DFT results

wurtz-kesterite Li2ZnSnSe4, Na replacing Li (site 1 of 2), sublattice concentration 1/8 by HSE06 -> energy of substitution 0.4 eV